| Formula | Symmetry | System | Theory | Birefringence at 1550 nm | Shortest phase-matched harmonic [nm] |
|---|---|---|---|---|---|
| KBOS | P6̄ | wavelength: 1550 | crystal optics for second-harmonic generation (r2SCAN's bands, shifted to HSE06's gap) | 0.086 | 316 |